DFT results

At the MACE-MPA-0 (machine-learned potential) level, Au1 Mg1 P1 (P6_3/mmc) shows a volume per atom of 18 Å^3/atom.